Calculated properties

| Crystal | Space group | Case | Functional | Remark | Result |
|---|---|---|---|---|---|
| tetragonal ZrF₄ | I4₁/amd, no. 141 | Bi at the Zr position, 1 in 8 | r²SCAN | - | total magnetic moment per cell 1 μB; highest spin moment of any atom 0.202 μB |
| BaH2O7Cl2 | C2/c | P substituting for O (site 4 of 4), 1 in 14 | r²SCAN | - | total magnetic moment per cell 1 μB; highest spin moment of any atom 0.406 μB |
| monoclinic Y₃Sc₄InN₈ | Cm, no. 8 | neutral vacant Sc site (site 1 of 4), 32-atom cell | HSE | doubtful | total magnetic moment per cell 3 μB |
| monoclinic Mg₃ZnO₄ | Cm, no. 8 | Au at the Mg position (site 1 of 3), 1 in 12 | r²SCAN | - | total magnetic moment per cell 1 μB; highest spin moment of any atom 0.374 μB |